Relaxed structures from a DFT study of interstitial O near the interface of Al2O3 on Ga-terminated GaAs(001)

They can include metastable forms and reference structures, such as a clean host or a free molecule. Learned potentials proposed many of the starting structures, and made any amorphous part.

A periodic cell (Al56As48Ga56H2O96, charge -2), relaxed in HSE06:
258
Lattice="11.3358 0 0 0 11.3358 0 -0.0466 0.1965 31.2178" pbc="T T T"
Ga 8.116 2.902 0.11
Ga 8.598 8.653 0.19
Ga 5.615 5.381 0.27
Ga 2.58 8.837 0.256
Ga 0.095 11.256 0.307
Ga 5.271 0.52 0.449
Ga 2.897 3.033 0.839
As 9.793 4.315 1.404
As 6.936 7.24 1.411
As 1.266 7.16 1.495
As 4.104 10.119 1.695
As 9.87 10.055 1.748
As 1.328 1.473 1.801
As 6.974 1.574 1.798
As 4.35 4.429 2.068
Ga 8.4 5.79 2.861
Ga 11.212 3.019 2.995
Ga 5.613 8.649 2.967
Ga 11.291 8.559 3.049
Ga 8.444 0.12 3.13
Ga 2.692 5.897 3.069
Ga 2.76 0.124 3.216
Ga 5.723 2.957 3.365
As 9.82 7.151 4.423
As 9.849 1.598 4.494
As 1.325 4.389 4.467
As 4.179 7.283 4.465
As 1.331 9.997 4.535
As 7.004 10.018 4.492
As 4.193 1.529 4.622
As 7.145 4.471 4.567
Ga 11.265 0.136 5.893
Ga 2.742 2.987 5.94
Ga 5.602 5.843 5.886
Ga 11.25 5.791 5.894
Ga 2.788 8.646 5.946
Ga 8.444 8.587 5.879
Ga 5.626 0.096 5.972
Ga 8.491 2.995 5.966
As 7.051 1.556 7.346
As 4.204 4.406 7.318
As 1.354 7.207 7.326
As 9.861 10.032 7.303
As 1.346 1.531 7.35
As 9.894 4.384 7.386
As 7.022 7.214 7.35
As 4.201 10.035 7.386
Ga 8.473 0.119 8.739
Ga 2.793 5.811 8.745
Ga 2.778 0.12 8.781
Ga 11.284 2.943 8.787
Ga 5.613 2.974 8.751
Ga 8.44 5.785 8.772
Ga 5.624 8.625 8.792
Ga 11.289 8.64 8.753
As 1.392 4.372 10.142
As 4.217 1.537 10.17
As 9.873 1.507 10.202
As 7.033 4.363 10.205
As 4.191 7.222 10.202
As 9.863 7.217 10.164
As 1.374 10.031 10.216
As 7.07 10.053 10.164
Ga -0.016 5.8 11.541
Ga 5.66 0.12 11.585
Ga 2.778 2.947 11.564
Ga 8.428 2.895 11.627
Ga 5.628 5.819 11.612
Ga 8.463 8.635 11.602
Ga 11.309 0.122 11.652
Ga 2.788 8.619 11.681
As 9.929 4.339 12.916
As 4.174 4.373 12.944
As 1.41 1.558 13.043
As 7.019 7.278 13.031
As 9.912 9.99 13.048
As 4.282 10.062 13.026
As 7.023 1.482 13.097
As 1.349 7.147 13.053
Ga 8.526 5.791 14.244
Ga 2.919 0.183 14.438
Ga -0.019 3.01 14.442
Ga 5.522 2.982 14.399
Ga 2.816 5.728 14.457
Ga -0.005 8.599 14.523
Ga 8.467 11.325 14.493
Ga 5.567 8.623 14.585
As 7.028 4.476 15.569
As 9.918 1.5 15.786
As 1.623 9.977 15.784
As 9.858 7.06 15.85
As 4.018 7.239 15.888
As 4.153 1.678 15.969
As 1.393 4.333 15.97
As 7.118 9.959 16.066
Ga 8.278 2.923 16.871
Ga 0.271 0.201 16.987
Ga 5.625 5.853 17.04
Ga 5.88 0.436 17.185
Ga 0.195 5.986 17.371
Ga 8.202 8.024 17.386
Ga 2.41 2.728 17.634
O 7.06 1.802 17.83
Ga 2.629 8.652 17.786
O 0.918 7.697 17.928
H 5.012 4.748 17.957
O 6.674 7.147 17.974
O 1.339 1.227 18.192
O 8.78 3.69 18.434
O 11.244 10.385 18.415
O 4.31 8.378 18.612
O 4.829 11.318 18.62
O 9.44 7.992 18.868
Al 11.108 8.697 18.854
O 2.853 3.895 19.003
O 11.288 5.093 18.963
O 2.423 9.993 19.258
Al 7.589 2.432 19.477
Al 5.813 7.652 19.586
Al 1.152 11.271 19.584
Al 10.063 3.847 19.7
Al 4.235 9.781 19.754
O 6.42 3.758 20.032
Al 5.262 0.85 20.062
Al 4.361 4.058 20.132
O 6.25 9.404 20.069
Al 1.397 4.747 20.204
O 4.886 5.947 20.209
O 6.97 0.797 20.265
O 9.165 2.277 20.288
O 0.362 3.152 20.357
O 1.889 6.644 20.355
O 7.317 6.899 20.437
Al 8.865 7.688 20.595
O 0.045 8.637 20.606
O 4.353 2.247 20.685
O 10.887 11.297 20.722
Al 7.23 5.17 20.795
O 9.035 4.855 20.861
O 1.852 0.878 21.027
Al 3.494 6.686 21.063
O 4.264 8.351 21.118
O 8.776 9.368 21.08
Al 7.327 10.477 21.123
O 4.331 11.046 21.069
O 3.008 4.628 21.306
Al 9.701 1.085 21.365
Al 0.52 7.06 21.452
Al 10.43 9.823 21.598
Al 3.426 1.099 21.749
Al 0.866 2.184 21.706
O 0.336 5.245 21.704
O 9.956 7.057 21.915
O 8.558 0.171 22.257
Al 9.986 5.214 22.39
O 6.721 5.163 22.497
Al 5.092 9.13 22.537
O 10.726 1.808 22.617
O 6.425 10.344 22.712
O 2.034 2.786 22.893
O 3.509 6.59 22.907
O 6.585 2.097 23.145
Al 2.852 4.464 23.089
O 0.999 7.626 23.087
O 6.115 7.77 23.206
O 8.975 3.776 23.296
Al 5.337 6.102 23.318
O 10.851 9.839 23.273
O 3.929 0.77 23.4
Al 7.187 3.717 23.424
O 4.554 4.347 23.514
O 3.617 9.345 23.564
Al 7.619 11.402 23.788
Al 10.657 7.548 23.916
Al 2.572 7.85 23.905
Al 9.773 2.366 23.999
O 10.54 5.756 24.041
Al 5.307 1.555 24.167
O 8.996 8.02 24.286
O 1.464 0.677 24.35
Al 7.258 8.429 24.518
Al 0.364 10.649 24.543
Al 3.013 10.877 24.451
Al 1.466 2.602 24.667
O 2.033 4.433 24.709
O 8.701 1.258 24.811
O 11.065 3.044 24.964
O 8.04 10.074 24.956
O 6.731 4.114 25.071
O 5.073 6.177 25.058
O 1.766 9.647 25.06
O 6.324 0.462 25.161
Al 4.919 4.361 25.295
O 4.587 2.571 25.377
Al 10.685 4.753 25.443
O 5.665 9.004 25.479
O 2.303 7.108 25.598
O 11.065 8.167 25.609
Al 9.507 9.216 25.611
O 10.575 10.698 25.89
O 3.89 11.387 25.941
O 7.28 7.219 26
Al 5.54 7.384 26.19
Al 1.335 8.434 26.296
Al 5.503 10.515 26.324
Al 7.757 0.935 26.384
O 1.966 2.28 26.411
O 9.213 4.888 26.409
Al 2.189 5.375 26.366
Al 3.653 1.736 26.552
Al 7.566 4.239 26.601
O 3.819 4.614 26.656
O 0.434 5.118 26.781
O 7.79 2.561 27.069
O 8.908 8.979 27.301
Al 8.286 7.279 27.412
O 6.26 4.908 27.592
O 4.532 7.219 27.588
Al 10.49 10.99 27.616
O 6.598 11.403 27.599
Al 0.807 2.233 27.786
O 2.068 9.028 27.81
O 9.007 0.559 27.856
O 4.753 9.826 27.866
O 10.611 3.003 28.018
O 0.662 0.501 28.056
Al 10.259 5.101 28.093
Al 4.388 5.503 28.125
O 9.912 6.879 28.056
O 4.348 1.7 28.16
O 2.546 5.609 28.349
Al 8.94 2.593 28.443
Al 3.704 8.527 28.428
O 11.051 9.672 28.629
Al 4.854 11.333 28.718
O 8.64 4.37 28.826
O 7.451 6.986 28.893
Al 9.763 8.509 28.934
Al 1.438 10.376 28.945
O 1.863 2.869 29.074
Al 7.032 5.316 29.189
Al 7.686 11.405 29.219
O 3.034 11.329 29.296
Al 3.151 1.75 29.483
Al 1.664 4.678 29.52
O -0.011 5.256 29.615
O 5.134 5.531 29.727
O 8.452 9.865 29.829
O 8.234 1.814 29.905
O 3.492 8.411 30.11
O 5.992 11.451 30.07
H 10.727 0.949 30.391
O 9.904 7.77 30.617
O 1.217 10.193 30.749
O 7.054 4.566 30.876
O 3.96 2.027 31.006
O 2.168 4.603 31.139
Ga 10.864 6.22 31.159

A periodic cell (Al56As48Ga56H2O96, charge -1, net moment 1 μB), relaxed in HSE06:
258
Lattice="11.3358 0 0 0 11.3358 0 -0.0466 0.1965 31.2178" pbc="T T T"
Ga 8.142 2.913 0.119
Ga 8.595 8.638 0.162
Ga 2.612 8.837 0.198
Ga 5.588 5.408 0.34
Ga 0.103 11.235 0.275
Ga 5.306 0.514 0.441
Ga 2.928 3.017 0.836
As 9.819 4.339 1.393
As 6.954 7.247 1.438
As 1.304 7.172 1.486
As 9.875 10.046 1.734
As 4.119 10.113 1.677
As 1.336 1.463 1.78
As 7.002 1.567 1.806
As 4.348 4.407 2.117
Ga 8.424 5.793 2.859
Ga 11.224 3.021 2.97
Ga 11.307 8.563 3.028
Ga 5.624 8.657 2.968
Ga 8.463 0.111 3.124
Ga 2.694 5.894 3.074
Ga 2.769 0.117 3.194
Ga 5.748 2.937 3.375
As 9.84 7.155 4.42
As 9.864 1.599 4.485
As 1.323 4.386 4.468
As 4.187 7.283 4.465
As 1.342 9.996 4.527
As 7.015 10.021 4.497
As 4.199 1.516 4.619
As 7.162 4.469 4.566
Ga 11.272 0.136 5.882
Ga 2.745 2.982 5.928
Ga 5.608 5.84 5.877
Ga 11.251 5.787 5.894
Ga 2.792 8.643 5.942
Ga 8.453 8.584 5.872
Ga 5.63 0.088 5.973
Ga 8.502 2.99 5.961
As 1.349 1.527 7.345
As 7.056 1.554 7.343
As 4.207 4.401 7.309
As 1.357 7.203 7.324
As 7.026 7.21 7.345
As 9.867 10.031 7.297
As 9.895 4.38 7.389
As 4.202 10.029 7.389
Ga 8.473 0.113 8.734
Ga 5.612 2.971 8.744
Ga 2.792 5.802 8.74
Ga 11.288 8.636 8.748
Ga 2.774 0.117 8.78
Ga 11.283 2.935 8.785
Ga 8.435 5.781 8.77
Ga 5.624 8.616 8.789
As 1.388 4.363 10.139
As 4.214 1.536 10.165
As 9.87 1.5 10.201
As 7.03 4.356 10.204
As 4.189 7.211 10.198
As 9.859 7.213 10.158
As 1.369 10.027 10.215
As 7.068 10.047 10.16
Ga 11.307 5.789 11.534
Ga 5.654 0.12 11.577
Ga 2.768 2.938 11.568
Ga 8.42 2.887 11.629
Ga 5.619 5.808 11.617
Ga 8.456 8.627 11.601
Ga 11.299 0.113 11.657
Ga 2.783 8.61 11.676
As 9.92 4.33 12.914
As 4.165 4.361 12.95
As 1.395 1.551 13.047
As 1.336 7.139 13.039
As 7.013 7.266 13.027
As 4.277 10.058 13.013
As 7.011 1.477 13.096
As 9.894 9.987 13.051
Ga 8.51 5.772 14.254
Ga 2.908 0.168 14.44
Ga 5.499 2.96 14.416
Ga 11.305 3.01 14.453
Ga 2.788 5.72 14.457
Ga 11.309 8.58 14.516
Ga 8.448 11.325 14.503
Ga 5.572 8.636 14.575
As 7.005 4.459 15.575
As 9.898 1.5 15.786
As 9.846 7.044 15.846
As 4.023 7.24 15.848
As 1.602 9.956 15.767
As 4.134 1.648 15.984
As 1.384 4.327 15.976
As 7.101 9.961 16.077
Ga 8.239 2.898 16.904
Ga 0.245 0.189 16.988
Ga 5.617 5.862 17.042
Ga 5.836 0.405 17.239
Ga 0.178 5.976 17.379
Ga 8.2 8.024 17.375
Ga 2.402 2.709 17.638
Ga 2.601 8.649 17.786
O 7.023 1.773 17.867
O 0.896 7.696 17.917
H 4.991 4.802 17.991
O 6.645 7.184 17.953
O 1.305 1.225 18.184
O 11.194 10.388 18.409
O 8.727 3.686 18.454
O 4.284 8.384 18.616
O 4.795 11.263 18.68
O 9.417 8.002 18.861
Al 11.09 8.698 18.853
O 2.878 3.861 18.987
O 11.253 5.068 18.953
O 2.348 10 19.228
Al 7.536 2.409 19.511
Al 5.787 7.6 19.582
Al 1.099 11.288 19.59
Al 10.03 3.837 19.707
Al 4.092 9.743 19.801
Al 5.203 0.794 20.129
O 6.373 3.757 20.055
Al 4.338 4.031 20.155
Al 1.34 4.752 20.223
O 4.852 6.022 20.247
O 6.915 0.748 20.309
O 9.123 2.268 20.298
O 1.8 6.609 20.333
O 6.092 9.313 20.332
O 0.337 3.146 20.359
O 7.324 6.866 20.382
Al 8.851 7.678 20.59
O -0.004 8.625 20.604
O 4.332 2.218 20.727
O 10.856 11.296 20.723
Al 7.248 5.152 20.805
O 9.037 4.853 20.864
O 1.826 0.878 21.019
Al 3.395 6.694 21.063
O 3.899 8.416 21.127
O 8.735 9.361 21.092
Al 7.314 10.473 21.211
O 4.28 11.002 21.161
O 2.975 4.625 21.276
Al 9.7 1.105 21.386
Al 0.479 7.055 21.484
Al 10.405 9.82 21.597
Al 0.865 2.199 21.717
O 0.294 5.234 21.731
Al 3.36 1.144 21.828
O 9.909 7.067 21.942
O 8.534 0.204 22.259
Al 9.952 5.219 22.43
Al 4.971 9.198 22.352
O 6.765 5.165 22.502
O 10.728 1.828 22.629
O 6.476 10.248 22.845
O 2.109 2.746 22.863
O 3.437 6.539 22.902
O 6.009 7.821 23.005
Al 2.886 4.509 23.076
O 0.953 7.639 23.096
O 6.639 2.041 23.208
Al 5.348 6.139 23.238
O 8.977 3.8 23.292
O 10.804 9.818 23.27
O 3.95 0.739 23.426
O 4.6 4.342 23.437
Al 7.193 3.723 23.471
O 3.648 9.331 23.616
Al 7.675 0.329 23.831
Al 10.535 7.595 23.908
Al 2.542 7.852 23.91
Al 9.838 2.457 24.034
O 10.489 5.798 24.073
Al 7.19 8.86 24.053
Al 5.296 1.538 24.211
O 1.469 0.662 24.349
O 8.803 8.042 24.291
Al 0.335 10.639 24.543
Al 3.014 10.845 24.481
Al 1.541 2.613 24.678
O 2.109 4.428 24.695
O 8.149 10.254 24.823
O 8.735 1.424 24.87
O 11.155 3.113 24.943
O 5.132 6.208 24.966
O 1.73 9.627 25.046
O 6.709 4.096 25.104
O 6.363 0.516 25.22
Al 4.908 4.378 25.232
O 4.522 2.589 25.336
Al 10.754 4.808 25.482
O 6.033 8.918 25.527
O 2.269 7.116 25.594
O 10.97 8.191 25.587
Al 9.392 9.234 25.63
O 10.557 10.707 25.894
O 3.958 11.349 25.928
Al 5.769 7.269 26.163
Al 1.264 8.422 26.286
Al 5.631 10.47 26.33
O 2.005 2.275 26.422
Al 2.266 5.411 26.391
O 7.344 6.515 26.356
Al 7.771 1.103 26.455
O 9.335 4.825 26.496
Al 3.684 1.7 26.552
Al 7.545 4.514 26.616
O 3.894 4.68 26.629
O 0.527 5.146 26.804
O 7.809 2.725 27.11
O 8.783 8.916 27.292
O 4.651 7.211 27.519
Al 8.313 7.209 27.582
Al 10.531 11.084 27.595
O 6.639 11.437 27.621
O 9.029 0.617 27.844
Al 0.856 2.277 27.814
O 6.219 4.76 27.834
O 2.089 9.017 27.767
O 4.816 9.806 27.823
O 0.716 0.537 28.058
O 4.393 1.683 28.147
O 10.663 3.035 28.084
Al 10.329 5.121 28.135
O 9.986 6.915 28.114
Al 4.499 5.503 28.154
Al 3.753 8.488 28.35
O 2.645 5.626 28.363
Al 8.953 2.719 28.466
O 11.057 9.71 28.551
Al 4.905 11.311 28.698
Al 9.784 8.567 28.94
Al 1.481 10.371 28.903
O 8.723 4.457 28.971
O 1.938 2.893 29.087
O 7.54 7.004 29.119
Al 7.732 11.449 29.221
Al 7.052 5.331 29.323
O 3.079 11.316 29.275
Al 3.205 1.74 29.471
Al 1.755 4.709 29.538
O 0.084 5.294 29.633
O 5.127 5.688 29.821
O 8.506 9.899 29.824
O 8.264 1.851 29.907
O 3.511 8.439 30.04
O 6.027 11.444 30.071
H 10.724 0.941 30.38
O 9.974 7.833 30.635
O 1.227 10.182 30.707
O 3.991 2.015 31.01
O 6.998 4.532 30.963
Ga 10.902 6.257 31.143
O 2.232 4.618 31.166

A periodic cell (Al56As48Ga56H2O95), relaxed in r2SCAN:
257
Lattice="11.3358 0 0 0 11.3358 0 -0.0466 0.1965 31.2178" pbc="T T T"
Ga 8.086 2.918 0.11
O 1.809 4.161 0.23
Ga 5.751 5.433 0.172
Ga 8.597 8.711 0.225
Ga 2.517 8.859 0.292
Ga 0.079 11.306 0.339
Ga 5.258 0.507 0.523
Ga 2.856 2.937 1.011
As 9.741 4.312 1.429
As 6.946 7.261 1.419
As 1.209 7.171 1.488
As 4.068 10.102 1.724
As 6.958 1.603 1.802
As 9.853 10.098 1.758
As 1.295 1.391 1.926
As 4.381 4.484 1.937
Ga 8.372 5.784 2.905
Ga 11.179 3.007 3.022
Ga 2.682 5.887 3.02
Ga 5.567 8.631 2.992
Ga 11.258 8.569 3.065
Ga 8.411 0.138 3.157
Ga 2.746 0.061 3.305
Ga 5.683 3.009 3.336
As 1.315 4.394 4.445
As 9.793 7.16 4.432
As 9.813 1.6 4.523
As 4.137 7.26 4.468
As 6.971 10.017 4.489
As 4.178 1.551 4.612
As 7.1 4.474 4.588
As 1.292 9.961 4.589
Ga 11.231 0.132 5.921
Ga 2.715 2.989 5.941
Ga 5.562 5.843 5.909
Ga 11.237 5.791 5.89
Ga 8.411 8.593 5.891
Ga 5.599 0.11 5.974
Ga 8.449 2.994 5.988
Ga 2.758 8.613 5.979
As 4.168 4.402 7.332
As 9.826 10.029 7.32
As 1.319 1.536 7.353
As 7.017 1.554 7.364
As 9.868 4.391 7.38
As 1.321 7.19 7.351
As 6.988 7.219 7.355
As 4.171 10.039 7.381
Ga 2.748 0.122 8.783
Ga 8.439 0.117 8.753
Ga 11.251 2.948 8.786
Ga 5.576 2.971 8.765
Ga 2.759 5.8 8.766
Ga 8.413 5.79 8.772
Ga 5.593 8.633 8.794
Ga 11.256 8.636 8.766
As 4.179 1.537 10.182
As 9.841 1.512 10.202
As 1.353 4.366 10.155
As 7.005 4.366 10.206
As 4.162 7.224 10.202
As 9.827 7.219 10.176
As 1.344 10.034 10.221
As 7.033 10.055 10.176
Ga 11.281 5.797 11.545
Ga 5.625 0.124 11.591
Ga 11.273 0.127 11.647
Ga 2.739 2.946 11.574
Ga 8.395 2.896 11.626
Ga 5.595 5.818 11.61
Ga 8.426 8.638 11.61
Ga 2.768 8.625 11.676
As 9.894 4.335 12.924
As 4.144 4.369 12.951
As 1.323 7.153 13.042
As 6.977 7.278 13.036
As 4.252 10.07 13.041
As 6.982 1.489 13.104
As 1.37 1.557 13.052
As 9.865 10.012 13.05
Ga 8.471 5.775 14.231
Ga 2.877 0.188 14.44
Ga 5.479 2.973 14.414
Ga 11.277 3.003 14.449
Ga 2.777 5.729 14.438
Ga 11.313 8.626 14.482
Ga 8.424 11.347 14.504
Ga 5.557 8.648 14.591
As 6.984 4.467 15.583
As 9.865 1.518 15.813
As 9.837 7.074 15.78
As 1.588 9.986 15.784
As 4.014 7.221 15.875
As 4.117 1.659 16.008
As 1.386 4.322 15.962
As 7.092 9.977 16.097
Ga 8.19 2.9 16.899
Ga 0.216 0.201 16.972
Ga 5.612 5.85 17.048
Ga 5.793 0.393 17.258
Ga 0.148 5.99 17.258
Ga 8.241 8.028 17.338
Ga 2.381 2.714 17.64
Ga 2.679 8.558 17.676
O 6.97 1.787 17.89
O 6.681 7.192 17.921
O 0.943 7.647 17.913
H 4.98 4.815 18.041
O 1.284 1.236 18.203
O 11.174 10.392 18.403
O 8.644 3.703 18.469
O 4.309 8.38 18.677
O 4.758 11.208 18.709
O 11.22 5.064 18.845
O 9.482 7.957 18.823
Al 11.127 8.689 18.776
O 2.796 3.829 19.125
O 2.292 9.941 19.27
Al 7.512 2.436 19.52
Al 5.885 7.691 19.522
Al 1.122 11.288 19.565
Al 9.944 3.933 19.697
Al 3.98 9.685 19.863
Al 1.297 4.762 20.018
O 6.327 3.757 20.099
Al 5.215 0.688 20.157
Al 4.404 3.863 20.161
O 6.933 0.745 20.303
O 5.156 6.121 20.254
O 2.101 6.477 20.261
O 9.104 2.348 20.35
O 0.302 3.22 20.386
O 7.391 7.016 20.38
O 6.065 9.335 20.427
Al 8.957 7.673 20.581
O 0.001 8.542 20.565
O 4.365 2.131 20.735
O 10.921 11.28 20.727
O 8.973 5.022 20.827
Al 7.013 5.337 20.77
O 1.86 0.905 21.007
O 8.781 9.389 20.978
Al 3.67 6.578 21.128
O 3.873 8.382 21.249
Al 7.368 10.487 21.169
O 4.233 10.959 21.23
Al 9.768 1.131 21.328
Al 0.823 7.118 21.297
O 3.437 4.661 21.44
O 0.25 5.443 21.499
Al 10.406 9.807 21.551
Al 0.924 2.243 21.673
Al 3.382 1.138 21.876
O 8.643 0.183 22.198
O 9.786 7.227 22.18
Al 9.953 5.351 22.342
Al 5.08 9.278 22.308
O 6.712 5.218 22.53
O 10.805 1.819 22.609
O 2.198 2.754 22.829
O 6.458 10.426 22.757
O 1.213 7.674 22.937
O 3.666 6.536 23.051
O 6.687 2.084 23.227
O 9.06 3.839 23.241
Al 3.141 4.458 23.171
O 6.059 7.872 23.159
O 10.844 9.651 23.255
Al 7.257 3.765 23.41
O 3.998 0.874 23.526
Al 5.466 6.152 23.552
Al 7.676 0.186 23.703
Al 10.879 7.617 23.697
O 3.792 9.421 23.676
Al 2.751 7.92 23.833
O 4.716 4.413 23.918
Al 9.829 2.415 23.966
O 10.702 5.836 23.966
O 1.474 0.685 24.304
Al 5.408 1.61 24.314
Al 7.136 8.625 24.351
O 8.281 9.992 24.5
Al 0.364 10.649 24.469
Al 3.085 10.903 24.5
Al 1.513 2.578 24.62
O 2.033 4.418 24.589
O 8.811 1.242 24.772
O 11.116 3.092 24.954
O 1.767 9.674 25
O 6.999 4.125 25.078
O 8.466 7.626 25.088
O 6.463 0.386 25.194
O 5.6 6.281 25.324
Al 10.795 4.832 25.359
O 2.3 7.158 25.487
O 11.012 8.147 25.451
O 4.835 2.593 25.645
Al 9.471 9.226 25.564
Al 5.241 4.423 25.723
O 6.085 8.936 25.805
O 10.596 10.671 25.84
O 3.974 11.386 25.994
Al 2.192 5.427 26.058
Al 1.31 8.459 26.212
O 9.304 5.192 26.296
Al 7.855 0.944 26.375
O 2.044 2.298 26.379
Al 5.601 10.525 26.432
Al 3.726 1.735 26.635
Al 7.781 4.225 26.624
O 3.717 4.845 26.718
O 0.535 5.212 26.72
Al 5.858 7.371 26.651
Al 8.771 7.066 26.781
O 8.042 2.553 26.957
O 8.941 8.953 27.223
O 6.166 4.465 27.422
O 4.398 7.293 27.612
Al 10.528 10.978 27.571
O 6.678 11.453 27.628
O 7.23 6.755 27.651
O 2.014 9.078 27.739
Al 0.86 2.254 27.756
O 9.079 0.562 27.86
O 4.785 9.858 27.928
O 0.676 0.517 28.012
O 10.675 3.105 27.965
Al 10.363 5.13 28.092
O 9.975 6.897 28.073
O 4.323 1.689 28.274
Al 4.069 5.673 28.289
Al 9.035 2.561 28.415
Al 3.622 8.627 28.427
O 8.587 4.428 28.528
O 11.013 9.679 28.634
Al 4.799 11.334 28.835
Al 6.914 5.197 28.88
O 2.492 5.634 28.895
Al 9.668 8.539 28.876
Al 1.384 10.375 28.973
O 1.828 2.844 29.124
Al 7.68 11.429 29.235
O 2.988 11.303 29.344
Al 3.097 1.729 29.576
O 5.305 5.768 29.567
O 11.204 5.194 29.687
Al 1.526 4.562 29.787
O 8.392 9.831 29.781
O 8.258 1.857 29.866
O 3.416 8.498 30.101
O 5.998 11.462 30.12
H 10.753 1.011 30.406
O 7.081 4.551 30.633
O 9.733 7.721 30.552
O 1.145 10.201 30.767
O 3.92 2 31.082
Ga 10.763 6.242 31.205
